Computed values

bare tetragonal SrTiO3(001), TiO2-ended, ordered monolayer of C6H6O (R-OH → RO* + H*, R = phenyl, H* on a surface anion), 4.95 molecules/nm², 3 per cell by rev-vdW-DF2 (remark: this kind of calculation missed its lab check) -> monolayer thickness (from the uncoated surface's top atom to the molecules', not counting H) 5.7 Å
SiH2Cl2(ad) → SiH2Cl(ad) + Cl(ad) on Ni/Si-terminated NiSi(111) precovered with CO at 8.6 × 10¹⁴ cm⁻², simulation cell of 1.16 nm² in the surface plane by rev-vdW-DF2 (remark: this method missed its lab check on clean surfaces' barriers; the surface itself rearranges; the barrier may be too high, as the path starts above the reactants' lowest state; the layer rearranges into a higher form than its reference, and a lower one may exist) -> activation barrier from the adsorbed reactant 2.98 eV
O vacancy in the interfacial region between an amorphous Al2O3 film and the ZnO(11-20) substrate, 3.8 Å into the ZnO from interface 1, total charge 0, reaction: the O vacancy + H2 → 2 H on its cations by RPBE (remark: one path at one site in one model; not checked against measurements) -> forward barrier 0.36 eV, reverse barrier 1.33 eV, reaction energy (final less initial state) -0.97 eV
β-Si3N4(0001) with NH2 at 6.0 × 10¹⁴ cm⁻² and NH at 6.0 × 10¹⁴ cm⁻², reaction N-H* + SiH2(NMe2)2 → N-SiH2(NMe2)* + HNMe2 (first ligand exchange), periodic cell with a 1.50 nm² cross section by transition-state theory on rev-vdW-DF2//r2SCAN+rVV10 (remark: r2SCAN+rVV10 missed its lab check on barriers; a higher saddle may lie on the way) -> log10 of the rate constant of crossing the barrier in s⁻¹ (from the adsorbed state, 100 °C) -2.2, log10 of the rate constant of crossing the barrier in s⁻¹ (from the adsorbed state, 200 °C) 0.6, log10 of the rate constant of crossing the barrier in s⁻¹ (from the adsorbed state, 300 °C) 2.5, log10 of the rate constant of crossing the barrier in s⁻¹ (from the adsorbed state, 400 °C) 3.8
wurtzite AlN (space group P63mc), Au on Al's site, net spin 2 μB at charge +2 and 3 μB at charge +1 by r2SCAN (remark: one charge would lose its carrier to a band; such barriers missed their lab check, and real ones can be far lower) -> classical capture barrier from the configuration-coordinate curves (hole capture at charge +1) 0.33 eV
diamond-cubic Ge (space group Fd-3m), Ga on Ge's site next to a vacancy of Ge, at the measured lattice, charge -2, spin 1/2, about Cs symmetry, nucleus: Ge with 4 Ge at 2.45 to 2.51 Å, 4.47 Å from the atom with the most spin, mean of 2 alike by HSE06 (remark: probably depends on the cell's size; sensitive to the k-mesh; the isotropic part lacks core polarization) -> isotropic ⁷³Ge hyperfine coupling a -4.62 MHz, axial ⁷³Ge hyperfine coupling b (A∥ = a + 2b) -0.78 MHz
an extra He atom in amorphous Ti35Al15N50, in one cell, at the highest saddle of the easiest endless path, with nearby atoms N 1.95, N 2.04, Ti 2.18, Ti 2.27, Ti 2.60 Å away, without zero-point energy by RPBE on rescaled r2SCAN geometries (remark: not checked against measurements; the glass itself settled at a site, which makes this unsure; for H in metallic glasses such barriers are mostly above the measured ones; a learned potential made the glass) -> activation energy of diffusion 1.92 eV
Cu(acac)2 adsorbed on Al/Cu-terminated θ-CuAl2(101), acac: acetylacetonate by r2SCAN+rVV10//rev-vdW-DF2 (remark: the same calculation in rev-vdW-DF2 missed its lab check on binding energies; some starts fell apart, so it may be short-lived) -> harmonic free energy of adsorption at 10 Pa (200 °C) -3.15 eV, harmonic free energy of adsorption at 10 Pa (300 °C) -2.85 eV, harmonic free energy of adsorption at 10 Pa (400 °C) -2.55 eV
bare α-Al2O3(0001), S atom (bonded to O and Al of the surface) of adsorbed atomic S, coverage 0.73 per nm² by r2SCAN+rVV10 -> bond length S-O (to the surface) 1.81 Å, bond length S-Al (to the surface) 2.20 Å, height above the adsorbate-free surface's top heavy atom 1.7 Å
Mo3Al (space group Pm-3n), Y on Mo's site by PBEsol on r2SCAN geometries (remark: not checked against measurements) -> solution energy (against bulk Y and bulk Mo) 1.98 eV
α-quartz SiO2, phosphorus substitutional on silicon paired with a gallium substitutional on silicon, charge +1, spin 1/2, about C1 symmetry, nucleus: P with 4 O at 1.50 to 1.54 Å, part of the defect, 4.32 Å from the atom with the most spin by DD-PBE0 on HSE06 geometries (remark: HSE06, which gave the structure, may spread the hole too far) -> net spin on the atom (in its Voronoi cell) 0.000 electrons
initially unpassivated rhodium (100) surface with sulfur adsorbed to an areal density of 3.5 atoms/nm², reaction S(g) → S(surface), lateral cell area of 1.15 nm² by r2SCAN+rVV10 (remark: this method missed its lab check; its electronic state is in doubt) -> mean reaction energy (from zero up to this coverage) -6.38 eV
HCOO adsorbed on the Ru(0001) surface precovered with 2.0 × 10^14 CH2CHCHCH2/cm², simulation cell of 1.02 nm² in the surface plane by rev-vdW-DF2 (remark: this method missed its lab check on clean surfaces) -> formation energy (against H2O(g), CH4(g) and H2(g)) 0.69 eV, change in adsorption energy from the clean surface (positive if weaker) 0.01 eV
amorphous Ga-Zn oxide (Ga:Zn = 2:1), O atom (bonded to 2 Ga and 1 Zn at 1.85 to 1.98 Å) (the higher in coupling of 2 such), defect-free, quenched sample 3 by HSE06 on r2SCAN geometries (remark: such values missed their lab check; a learned potential made the glass) -> quadrupole coupling C_Q of ¹⁷O 5.86 MHz
IrSi (space group Pnma), interstitial argon (Ar_i) diffusion, via a kick-out step in which Ar replaces a lattice Si atom by r2SCAN+rVV10 on rescaled r2SCAN geometries (remark: not checked against measurements; the small cell strains the interstitial, raising its energy; the small cell strains the saddle, raising its energy; a lower path may have been missed) -> migration barrier for diffusion within the (001) plane (without zero-point energy) 3.02 eV, migration barrier for diffusion within the (001) plane (with zero-point energy from r2SCAN) 3.02 eV
amorphous InGaZnO4 generated with a cooling rate of 270 K/ps, O atom (bonded to 2 Ga and 2 Zn; 3.68 Å from the defect) at interstitial H (charge -1; as a hydroxyl; nearest metals Zn at 2.3 Å, Zn at 2.4 Å, In at 3.0 Å, Ga at 3.0 Å and In at 3.0 Å) by r2SCAN (remark: such values missed their lab check; a learned potential made the glass; metals trap two of the electrons, and in HSE06 such forms are almost never as stable as charge +1) -> quadrupole coupling C_Q of ¹⁷O -3.01 MHz, field-gradient asymmetry η 0.42